## Ca₂AgAu₃Si₂S₈ in P2, no. 3
r2SCAN results
threshold energy for strong absorption (10 per micrometer): 3.105 eV
power reflection coefficient at 589 nm: 21.24 %
optical constant n at 589 nm: 2.710
k (589 nm): 0.012
optical constant n at 193 nm: 2.185
k (193 nm): 1.544

## Sc₂Se₃ (scandium(III) selenide) in Fddd, no. 70, (001) surface, 11.4 Å slab
r2SCAN results
surface energy: 0.5 J/m2